DFT results

B2 Be4 W5 (I4/mmm) by r2SCAN => bulk elastic modulus 242 GPa
ordered Cr2In0.5Ga0.5C (P-6m2) by r2SCAN => bulk elastic modulus 119 GPa
ordered BiSbTe0.5Se2.5 (Pm) by r²SCAN+rVV10 => bulk elastic modulus 33 GPa
CoSO4 (Cmcm) by r²SCAN+U => bulk elastic modulus 82 GPa